Simulation summary

| compound | symmetry | system | method | remark | total magnetic moment per cell [μ_B] | maximum local spin moment [μ_B] |
|---|---|---|---|---|---|---|
| In3GaSe2S2 | P3m1, #156 | I_S (site 1 of 2), with 12.5% iodine | PBEsol0 | doubtful | 0.000 | 0.000 |
| InGaPAs | R3m, #160 | neutral V_In, supercell size: 28 atoms | SCAN | doubtful: the moment doesn't fit the electron count, so bands are partly filled on this k-mesh | 0.702 | 0.091 |
| LaAlO3 (lanthanum aluminum oxide) | Cmcm, #63 | Mg_Al (site 2 of 2), 1 in every 6 substituted | DFT (PBEsol) | - | 1 | 0.147 |
| In4Se3S | P3m1, #156 | Bi_Se (site 2 of 3), with 8.33% bismuth | r²SCAN+D3(BJ) | doubtful: the moment doesn't fit the electron count, so bands are partly filled on this k-mesh | 0.778 | 0.259 |
| MgCuO3 | R-3, #148 | neutral V_Mg, supercell size: 40 atoms | LDA+U | - | 6 | 0.763 |
| Al2PAs | R3m, #160 | Cd_Al (next to 4 As), 1 in every 16 substituted | DFT (PBE) | doubtful: the moment doesn't fit the electron count, so bands are partly filled on this k-mesh | 0.556 | 0.067 |
| KLaSiS4 | P2_1/m, #11 | Cl_S (site 3 of 3), with 12.5% chlorine | DFT (PBEsol) | - | 1 | 0.178 |
| WMoSe4 | P-6m2, #187 | Ta_W, 1 in every 4 substituted | PBE+D3(BJ) | doubtful | 0.003 | 0.000 |